Calculated properties

* β-gallium(III) oxide [C2/m, No. 12], iron–calcium defect pair (FeGa–CaGa), charge -1, spin 5/2, on the Ga site with 6 O at a mean 2.00 Å and the Ga site with 6 O at a mean 2.00 Å, about C1 symmetry, nucleus: Fe with 6 O at 1.88 to 2.13 Å, part of the defect and with the most spin: r2SCAN on HSE06 geometries (remark: transition-metal guests' couplings missed their lab check; the orbital term is left out, and may be large) A_iso(⁵⁷Fe) -16.6 MHz, ⁵⁷Fe dipolar hyperfine parameter A_dip (A∥ = A_iso + 2A_dip) 0.09 MHz